First-principles data

Task: estimate the r2SCAN+rVV10//rev-vdW-DF2 result for NH* + O* → OH* + N* on Mo(111) (remark: the same calculation in rev-vdW-DF2 missed its lab check).
Answer: ΔE‡ from the separately adsorbed reactants 0.61 eV

Task: estimate the ωB97M-V//ωB97X-D3(BJ) result for the gas-phase dissociative ionization e⁻ + HfF3(OH) → HfF2(OH)⁺ + F + 2 e⁻ (remark: not checked against measurements).
Answer: thermodynamic energy threshold E_thr at 0 K 14.35 eV

Q: What does PBEsol + Boltzmann transport with a constant relaxation time give for ZrRhSn (P6̄2m) (r2SCAN structure) (remark: the same calculation in r2SCAN missed its lab check on Hall coefficients for a constant mean free path; so anisotropic that a polycrystal's value can lie far from the mean)?
A: The ordinary R_H at 295 K (H ∥ a, low-field limit, negative if electron-like) is 10.7 ×10⁻¹⁰ m³/C, the low-field ordinary R_H (295 K, H ∥ c) is 17.4 ×10⁻¹⁰ m³/C and the orientationally averaged weak-field ordinary Hall coefficient at 295 K is 12.9 ×10⁻¹⁰ m³/C.

Task: estimate the r2SCAN+rVV10 result for Ni single atom on a free-standing 1H-MoS₂ monolayer with a single O-for-S substitution in the top S layer (remark: not checked against measurements).
Answer: crossing barrier from the upper face to the lower face, with the landed adatom as initial state 3.70 eV and through-layer migration barrier for an atom landing on the lower face, relative to its landing site 4.20 eV

Task: estimate the r2SCAN-D4//ωB97X-D3(BJ) result for the gas-phase dissociation HfCl(NH2) → HfCl + NH2 (remark: not checked against measurements; the spin-orbit correction may lower a closed shell slightly too much).
Answer: BDE at 0 K 4.55 eV

Q: What does ωB97M-V/SMD//B3LYP-D4 give for the aqueous cleavage of the Ge-Cl bond of Ge(OH)3-Cl by F⁻ (3 further explicit waters, etchant at 1 mol/L, associative path) (remark: this method missed its lab check)?
A: The ΔE‡_elec(gas) contribution to ΔG‡ (25 °C) is -142.6 kJ mol⁻¹, the ΔΔG‡_solv (continuum model, 25 °C) is 88.7 kJ mol⁻¹, the zero-point component ΔE_ZPE of the Gibbs activation energy at 25 °C is 14.9 kJ mol⁻¹, the thermal enthalpy term in the activation free energy at 25 °C is -5.7 kJ mol⁻¹ and the entropic contribution (−TΔS‡) to the Gibbs free energy of activation at 25 °C is 66.3 kJ mol⁻¹.

Q: What does optB88-vdW//rev-vdW-DF2 give for SiCl₃CH₃* dissociation into SiCl₂CH₃* and Cl* on the Si-terminated C49-TiSi₂(021) surface (a < c < b) (remark: the same calculation in rev-vdW-DF2 missed its lab check)?
A: The activation barrier relative to the adsorbed reactant is 0.76 eV and the TS energy vs. gas-phase reactant is 0.27 eV.

Q: What does HSE06 on r2SCAN geometries give for an O atom (bonded to 1 In and 2 Ga at 1.81 to 2.21 Å) in amorphous indium gallium oxide with an atomic In:Ga ratio of 1:2 (defect-free, quenched sample 2) (remark: such values missed their lab check; a learned potential made the glass; the sign means little, as η is near 1)?
A: The NQCC C_Q for ¹⁷O is -4.78 MHz.

Task: estimate the PBE0-D3(BJ)/SMD//B3LYP-D4 result for the aqueous cleavage of the Si-O bond of Si(OH)3-OH by HF with H3O⁺ (3 further explicit waters, etchant at 1 mol/L, its parts already together, an alternative to the lowest path found, associative path) (remark: this method missed its lab check).
Answer: activation free energy at 25 °C (largest rise from the reactants or any earlier minimum) 65.0 kJ mol⁻¹

Q: What does HSE06 on r2SCAN geometries give for an O atom (bonded to 1 In, 1 Ga and 1 Zn; 3.29 Å from the defect) at an O vacancy (charge 0; the missing O was bonded to 3 In; nearest metals In at 1.3 Å, In at 1.9 Å, In at 2.6 Å, In at 3.6 Å and Zn at 3.8 Å) in non-crystalline In–Ga–Zn oxide with [In]:[Ga]:[Zn] = 3:1:2 (remark: such values missed their lab check; a learned potential made the glass; the sign means little, as η is near 1)?
A: The NQCC C_Q for ¹⁷O is -3.42 MHz.

Q: What does rev-vdW-DF2//r2SCAN+rVV10 give for clean monoclinic HfO₂(1̄11) substrate after H₂O adsorption (coverage 0.76 per nm², intact) (remark: at best metastable, as a reacted form is lower in r2SCAN+rVV10)?
A: The binding energy to the surface (negative if bound) is -1.27 eV.

Task: estimate the optB88-vdW//rev-vdW-DF2 result for SiF₂CH₃ bound to the silicon-terminated (101̄1) face of hexagonal-phase MoSi₂ (remark: the same calculation in rev-vdW-DF2 missed its lab check; some starts fell apart, so it may be short-lived).
Answer: energy of formation from CH₄(g), SiH₄(g), HF(g) and H₂(g) -3.00 eV

Task: estimate the PBE0-D3(BJ)/SMD//B3LYP-D4 result for the aqueous oxidation of the Ge-Si bond of GeH(SiH3)(OH)-SiH3 (a cluster model of SiGe) by peracetic acid (3 further explicit waters, etchant at 1 mol/L, multistep oxidation) (remark: this method missed its lab check; the change with temperature is unreliable; ωB97M-V's barriers for Ge and SiGe are far above those from measured etch rates).
Answer: log10 k (Eyring, per bond, k in s⁻¹, 80 °C, 1 M etchant) 0.5

Q: What does scalar-relativistic Hartree-Fock give for the isolated neutral Ti–Pd diatomic system (lowest electronic state found, relative to the separate atoms) (remark: not checked against measurements)?
A: The pair potential V(r) at r = 0.6 Å is 978.3 eV, the pair potential V(r) at r = 0.7 Å is 546.1 eV, the pair potential V(r) at r = 0.8 Å is 313.3 eV, the pair potential V(r) at r = 0.9 Å is 187.3 eV, the pair potential V(r) at r = 1 Å is 115.9 eV and the pair potential V(r) at r = 1.1 Å is 73.13 eV.

Q: What does r2SCAN + transition-state theory with a kT/h prefactor give for oxygen vacancy (V_O) close to the interface between amorphous ZrO₂ and amorphous SiO₂ (0.8 Å into the amorphous SiO2 from interface 1, total charge +1, reaction: H in the O vacancy → the vacancy + H on a nearby anion) (remark: one path at one site in one model; not checked against measurements)?
A: The log10(k_f/s⁻¹) with zero-point energy correction at 125 °C is 0.3, the log10(k_f/s⁻¹) with zero-point energy correction at 400 °C is 5.7, the log10 k_r (s⁻¹, ZPE-corrected, T = 125 °C) is -6.0 and the log10 k_r (s⁻¹, ZPE-corrected, T = 400 °C) is 2.0.

Task: estimate the PBE0-D3(BJ)//ωB97X-D3(BJ) result for the gas-phase ion-pair formation e⁻ + AsH2Me → AsH2⁻ + CH3⁺ + e⁻ (remark: not checked against measurements).
Answer: thermodynamic energy threshold E_thr at 0 K 11.45 eV

Q: What does r2SCAN+rVV10 give for a short-circuited W(110)/Hf₀.₅Zr₀.₅O₂(001)/W(110) capacitor with a polar Pca2_1 film (8 cation planes thick, ordered alloy, at +2% biaxial strain, bcc W strained to fit the film, abrupt single-domain model, polarization counted from cubic fluorite) (remark: not checked against measurements)?
A: The out-of-plane polarization change ΔP_z from cubic fluorite to the film-center structure at zero field is 53.9 μC/cm2, the electric displacement at the centre of the film is 54.9 μC/cm2, the through-thickness strain in the middle of the film relative to bulk strained to the same in-plane lattice is -0.4 % and the mean out-of-plane polar cation–anion displacement δ_z in the bulk crystal is 0.27 Å.

Q: What does r²SCAN give for CsCl-type IrAl(110) with 4.0 O atoms/nm², randomly deposited and annealed (mean of 2 samples, 101 Å² surface cell)?
A: The average Al–O bond length between deposited atoms and the substrate is 1.80 Å and the average Ir–O bond length between deposited atoms and the substrate is 2.20 Å.

Task: estimate the r²SCAN result for 3C-SiC:In (F-43m, [In] = 1.5×10²¹ cm⁻³, 3.12% of C sites) (periodic array of neutral dopants, at the undoped r2SCAN lattice, no spin-orbit coupling) (remark: not checked against measurements).
Answer: dopant-induced shift of the lowest split conduction-band-edge level in the minority spin channel -0.241 eV, minority-spin spectral weight of the lowest CBM sublevel 29 %, doping-induced shift of the second-lowest level of the split conduction band edge (minority spin) 0.185 eV and spectral weight of the 2nd-lowest sublevel of the split CB edge for minority spin 64 %

Task: estimate the HSE06-D3(BJ)//r2SCAN+rVV10 result for the reaction O-H* + O-AlMeCl* → (O)2AlCl* + CH4 (later ligand exchange; following O-H* + AlMe2Cl → O-AlMeCl* + CH4; the grafted Al is bonded to one O and one OH of the surface) on amorphous InGaZnO₄ with 6.9 OH/nm² (1.16 nm² cell) (remark: r2SCAN+rVV10 missed its lab check on barriers; one patch of a glass that a learned potential made).
Answer: activation energy 1.33 eV and activation energy of the reverse reaction starting from the adsorbed products 0.92 eV

Task: estimate the HSE06 ΔSCF on r2SCAN+rVV10 geometries result for a Cl atom (bonded to Si of the surface) of reacted Cl2 (split into CH3Cl (with CH3 from the slab, with no bond to the surface) and Cl (on Si)) on α-cristobalite SiO2(101) with 2.4 OSiMe3 and 2.4 OH per nm² (coverage 0.61 per nm²) (remark: its lab check passed, but had no case like this; one of several forms of this termination; other products may be lower).
Answer: Cl 2p3/2 binding energy (referenced to the vacuum level of the adsorbate-free surface, calibrated to one measured line) 204.38 eV

Task: estimate the r²SCAN result for Cl on the Si site at the coincidence interface between tetragonal MoSi₂(110) and Ti-terminated TiN(111) (substituting on the most open Si site, one solute atom per 0.71 nm², matched at 4:9 surface cells, rotated by 0.1°, TiN strained by 0.9% and 0.6%) (remark: not checked against measurements; an idealized interface, with no sites tried inside the TiN).
Answer: bulk-to-segregation-site energy difference for the solute, substitutional in bulk MoSi₂ as reference (negative = exothermic segregation) -1.25 eV

Task: estimate the LAK on r2SCAN geometries result for an H atom (of a hydroxyl; nearest O at 0.967 and 2.70 Å; its O has Ga at 1.96 Å (which has 5 O), Ga at 2.12 Å (4 O)) at interstitial H (charge -1; as a hydroxyl; nearest metals Ga at 2.4 Å, Ga at 2.7 Å, Ga at 3.6 Å, Ga at 3.7 Å and Ga at 3.7 Å) in glassy Ga₂O₃ (remark: such values missed their lab check, which had only other elements; a learned potential made the glass; metals trap two of the electrons, and in HSE06 such forms are almost never as stable as charge +1).
Answer: C_Q (e²qQ/h) of ²H 0.308 MHz and electric field gradient asymmetry parameter 0.03

Q: What does r²SCAN give for sphalerite-type AlN with Zn and V occupying 8.33% and 4.17% of the cation sublattice, respectively (stress-free, one quasi-random Al42Zn4V2N48 cell) (remark: not checked against measurements)?
A: The a lattice parameter is 4.394 Å.

Task: estimate the PBEsol ΔSCF on r2SCAN+rVV10 geometries result for an In atom (bonded to 3 C, and to O of the surface) of intact adsorbed InMe3 on hydroxylated alpha-phase Al₂O₃ (0001) with 15.3 × 10¹⁴ bridging OH groups per cm² (coverage 0.73 per nm²) (remark: not checked against measurements).
Answer: In 3d5/2 BE shift (ref. In with 3 C neighbors in InMe3 gas) -2.06 eV

Task: estimate the RPBE//rev-vdW-DF2 result for the reaction MoCl4* + Si* → MoCl3* + SiCl* on Si-terminated Mo3Si(110).
Answer: ΔE‡ from the separately adsorbed reactants 0.41 eV

Task: estimate the ωB97M-V without VV10//ωB97X-D3(BJ) result for gaseous SiMe2(OEt) (name: ethoxodimethylsilicon) (remark: not checked against measurements).
Answer: average static electronic dipole polarizability 13.2 Å^3

Task: estimate the PBE0-D3(BJ)//ωB97X-D3(BJ) result for the gas-phase dissociative ionization e⁻ + WCp(CO)2 → W(CO)2⁺ + Cp + 2 e⁻ (remark: not checked against measurements; a ground state's spin is unsure).
Answer: thermodynamic energy threshold E_thr at 0 K 12.20 eV

Q: What does r²SCAN give for a substitutional fluorine impurity (F_O) in an amorphous oxide of In and Zn in the atomic ratio 1:2 (at an O site originally bonded to Zn at 1.96 Å, Zn at 2.03 Å, In at 2.06 Å, In at 2.46 Å) (remark: a learned potential made the glass; not checked against measurements; one site in one model)?
A: The incorporation energy of ½F₂ into the O vacancy (initial charge 0, final charge +1, Fermi energy at the CBM, negative if exothermic) is -4.22 eV and the incorporation energy of ½F₂ into the O vacancy (initial charge +2, final charge +1, Fermi energy at the CBM, negative if exothermic) is -5.83 eV.

Task: estimate the ωB97X-D3(BJ) result for gaseous RhCl2(OH)⁻ (doublet, anion of: dichloro(hydroxo)rhodium).
Answer: highest Hirshfeld atomic spin density on any Cl atom 0.06 and sum of Hirshfeld spin populations on O and H of the hydroxo ligand 0.12

Task: estimate the r2SCAN+rVV10 result for the reaction NH2* + BuCCH → C6H9* + NH3 (BuCCH = 1-hexyne) on a-Si₃N₄ with 4.3 NH₂/nm² and 4.3 NH/nm² (1.16 nm² cell) (remark: this method missed its lab check on barriers; its edge-sharing tetrahedra may be unusually reactive; one patch of a glass that a learned potential made; the slab has a lower form).
Answer: activation barrier relative to the adsorbed state 1.96 eV and ΔE‡ relative to the separated reactants 1.17 eV

Q: What does RPBE-D3//r2SCAN+rVV10 give for hexafluoroacetylacetone (enol) adsorbed on a free monolayer of MoS2, with one top S in 16 missing (coverage 0.72 per nm², intact) (remark: not checked against measurements)?
A: The binding energy to the surface (negative if bound) is -0.48 eV.